Computed values

[LDA] Ni3Al (P4/mmm), on the lattice of Cu3Al: total magnetic moment per atom = 0.18 Bohr magnetons per atom; vs experiment: unstrained Ni3Al (L12, Pm-3m): saturation moment per atom = 0.0575 μB